Computed values

[GGA-PBEsol] cubic Cs2AgInCl6: lowest zone-centre optic mode frequency (negative when imaginary) = 35.28 cm^-1
[GGA-PBE] Li6SnWS8 (space group P-42m): lowest zone-centre optic mode frequency (negative when imaginary) = 17.69 cm^-1
[PET-MAD-S 1.6 (machine-learned potential)] SnGeSeTe (space group Pmm2), +0.75% biaxial strain in the (001) plane: lowest zone-centre optic mode frequency (negative when imaginary) = -42.95 cm^-1
[PET-MAD-S 1.6 (machine-learned potential)] Li2ClI (space group P3m1): lowest zone-centre optic mode frequency (negative when imaginary) = 59.44 cm^-1
[GGA-PBEsol] C11b Hf2Cu, under biaxial strain of -1.6% in the (001) plane: lowest zone-centre optic mode frequency (negative when imaginary) = 125.4 cm^-1
[PET-OMAD-S (machine-learned potential)] Sb2Se2Te, free-standing 2D crystal, strained +3% along both in-plane axes: lowest zone-centre optic mode frequency (negative when imaginary) = 44.23 cm^-1
[MEAM (force field)] hcp Cu (space group P63/mmc), under biaxial strain of -0.8% in the (0001) plane: lowest zone-centre optic mode frequency (negative when imaginary) = 107.1 cm^-1
[SevenNet-0 (machine-learned potential)] BaCaTiSnO6 (space group I-4): lowest zone-centre optic mode frequency (negative when imaginary) = -85.39 cm^-1
[GGA-PBE] L21 Ni2MnSn: lowest zone-centre optic mode frequency (negative when imaginary) = 129.6 cm^-1
[PET-OMat-S (machine-learned potential)] TiCo (space group Pm-3m), under biaxial strain of -4.5% in the (001) plane: lowest zone-centre optic mode frequency (negative when imaginary) = 216.5 cm^-1
[GGA-PBEsol] GaAlP2 (space group P-4m2): lowest zone-centre optic mode frequency (negative when imaginary) = 116.6 cm^-1, mean high-frequency relative permittivity = 9.458
[PBE+D3(BJ)] HfO2 (space group P-3m1), +5.4% shear strain between [11-20] and [0001]: lowest zone-centre optic mode frequency (negative when imaginary) = 278.9 cm^-1, mean high-frequency relative permittivity = 4.035, direction-averaged n(0) = 2.009 [measured: unstrained HfO2 (phase not stated): electronic permittivity = 4 (refractive index squared), refractive index = 1.95 (infrared)]
[rigid-ion Morse (force field)] SnGe2O6 (space group C2/c), under biaxial strain of +1% in the (001) plane: lowest zone-centre optic mode frequency (negative when imaginary) = 107.8 cm^-1
[Tersoff (force field)] GeSi3 (space group R3m), +2.4% equibiaxial strain in (0001), other strain components zero: lowest zone-centre optic mode frequency (negative when imaginary) = 140.6 cm^-1
[SevenNet-0 (machine-learned potential)] TaRuCo2 (space group P4/mmm): lowest zone-centre optic mode frequency (negative when imaginary) = 74.47 cm^-1
[PET-OMAD-S (machine-learned potential)] zinc blende CdTe (space group F-43m), under biaxial strain of +2.4% in the (001) plane: lowest zone-centre optic mode frequency (negative when imaginary) = 137.1 cm^-1
[GGA-PBEsol] SnSiO4 (space group I-4), under biaxial strain of -0.5% in the (110) plane: lowest zone-centre optic mode frequency (negative when imaginary) = 120.5 cm^-1, mean high-frequency relative permittivity = 2.642, direction-averaged n(0) = 1.625
[PET-OMAD-S (machine-learned potential)] Ti2W5 (space group Fmmm): lowest zone-centre optic mode frequency (negative when imaginary) = 36.92 cm^-1
[SevenNet-l3i5 (machine-learned potential)] Pb2TiMoO6 (space group Fm-3m): lowest zone-centre optic mode frequency (negative when imaginary) = -125.5 cm^-1
[GGA-PBE] Ga2PAs (space group P-4m2): lowest zone-centre optic mode frequency (negative when imaginary) = 71.40 cm^-1
[PET-MAD-S 1.6 (machine-learned potential)] Cs2NaBr3 (space group P-3m1): lowest zone-centre optic mode frequency (negative when imaginary) = 38.99 cm^-1
[PET-OMat-S+D3(BJ) (machine-learned potential)] 2H-WSe2, under biaxial strain of -2% in the (0001) plane: lowest zone-centre optic mode frequency (negative when imaginary) = 21.68 cm^-1
[rev-vdW-DF2] YAlN2 (space group R-3m): lowest zone-centre optic mode frequency (negative when imaginary) = 159.0 cm^-1
[MACE-MPA-0 (machine-learned potential)] TaSi (space group P63/mmc), pressurized to 3 GPa: lowest zone-centre optic mode frequency (negative when imaginary) = 11.07 cm^-1